DFT results

r2SCAN+rVV10 with HSE06 band edges predicts that Pd on Al's site in Al2SbAs in P-4m2 (an ordered alloy, with the pure elements as reservoirs) (remark: not checked against measurements) has a formation energy ΔEf with the Fermi level at the center of the bandgap of 1.80 eV and a stable charge state q at midgap EF of 0.00 e.
r2SCAN with HSE06 band edges gives arsenic at an interstitial site in MgZn3Se4 in P-43m, No. 215 (atomically ordered alloy, each species in equilibrium with its pure elemental phase) (remark: a lower state may be missing; not checked against measurements) a formation energy ΔEf with the Fermi level at the center of the bandgap of 2.94 eV and a stable charge state q at midgap EF of 1 e.